r²SCAN gives Au<sub>Ag</sub> in Ga<sub>2</sub>AgPtSr (#67) (site fraction 1/6) a D(E) averaged from about 0.4 eV below to about 0.4 eV above E<sub>F</sub> of 0.494 states/eV per atom.
HSE predicts that ordered InAs<sub>0.875</sub>Sb<sub>0.125</sub> (#146) has a calculated E<sub>gap</sub> (HOMO-LUMO) of 0.026 eV.
GGA-PBEsol gives a neutral Rh vacancy in ScRhCu2 (P4/mmm) (32-atom cell, from the pure elements) a ΔE<sub>f</sub> of 2.42 eV.
HSE gives Pd<sub>2</sub>WHfSi<sub>2</sub> (#31) a D(E) averaged from about 0.4 eV below to about 0.4 eV above E<sub>F</sub> of 0.343 states/eV per atom.
HSE predicts that a thin (110)-oriented layer of ZnAu<sub>2</sub>Hf (≈9 Å thick, Hf → Zr substitution at the outermost Hf sites) has a D(E) averaged from about 0.2 eV below to about 0.2 eV above E<sub>F</sub> of 0.434 states/eV per atom.
r2SCAN+SOC predicts that neutral V<sub>Ga</sub> in AlGa<sub>2</sub>In<sub>3</sub>As<sub>6</sub> (#25) (supercell size: 24 atoms, reference: pure elements) (remark: doubtful: it includes the strain energy of another functional's geometry) has a ΔE<sub>f</sub> of 3.69 eV.
rVV10 predicts that Lu<sub>Hf</sub> (site 1 of 2) in SnHfS<sub>4</sub> (#156) (site fraction 1/6) (remark: doubtful) has a ΔE<sub>sub</sub> of 0.37 eV.
TM gives a thin (001)-oriented layer of CmAs (approx. 12 Å thick, with Sn on the outermost Cm sites) a total magnetic moment per atom of 1.73 μB per atom.
HSE gives Sn<sub>Si</sub> (site 1 of 2) in PtMoHf<sub>2</sub>Si<sub>2</sub> (#26) (site fraction 1/8) a D(E) averaged from about 0.4 eV below to about 0.4 eV above E<sub>F</sub> of 0.399 states/eV per atom.
rev-vdW-DF2 predicts that W<sub>3</sub>Ta (#123) has a D(E) averaged from about 0.4 eV below to about 0.4 eV above E<sub>F</sub> of 0.405 states/eV per atom.
HSE predicts that AuAg<sub>3</sub>S<sub>2</sub> (#15) has a calculated largest spacing between adjacent energy levels near the Fermi level of 1.596 eV and a calculated E<sub>gap</sub> (HOMO-LUMO) of 1.596 eV.
GGA-PBEsol predicts that η-uranium trioxide (100) (7.8 Å thick film) has an electron affinity of 5.70 eV.